Simulation summary

Li$_{3}$InAl$_{2}$Se$_{6}$ (I-4) | r2SCAN | ε$_{s}$ 7.4
Ti$_{4}$Pt$_{4}$In$_{2}$BiSb (I-4) | PBEsol (remark: doubtful) | ε$_{s}$ 27.6
Ba4As2HBr (R-3m) | r2SCAN | ε$_{s}$ 18.2
Ag$_{2}$Al$_{2}$SSe$_{3}$ (C2) | r2SCAN | ε$_{s}$ 8.3
ZnC$_{4}$H$_{4}$Se$_{4}$ (C2) | r2SCAN | ε$_{s}$ 5.0
LiScAuGa (F-43m) | PBEsol | ε$_{s}$ 24.3
YSF (Pnma) | PBEsol | ε$_{s}$ 11.8
10H-ZnS, under biaxial strain of +1.5% in the (11-20) plane, other dimensions fixed | r2SCAN | ε$_{s}$ 8.9; vs measured: unstrained ZnS (ZnS type): static permittivity 8.3
LiBiSSe (R3m) | PBEsol (remark: doubtful) | ε$_{s}$ 69.9
Rb$_{2}$Mg$_{2}$H$_{4}$ClF (I4/mmm) | r2SCAN | ε$_{s}$ 12.8
SrTa$_{2}$S$_{5}$O (Cm), -1% [001] uniaxial strain | PBEsol (remark: doubtful) | ε$_{s}$ 29.8
Ca$_{2}$TeCl$_{2}$ (P-3m1) | PBEsol | ε$_{s}$ 10.6
Li$_{2}$MgZnH$_{6}$ (R3), under 3 GPa | PBEsol | ε$_{s}$ 13.4
KYS$_{2}$ (R-3m) | PBEsol | ε$_{s}$ 11.9
LiHg$_{2}$AlSe$_{4}$ (I-4), under biaxial strain of +3% in the (110) plane, other dimensions fixed | r2SCAN (remark: doubtful) | ε$_{s}$ 16.1
ZnTa$_{2}$O$_{6}$ (C2) | r2SCAN | ε$_{s}$ 14.1; vs measured: ZnTa2O6 (Pbcn): static permittivity 38 (ceramic, microwave frequency)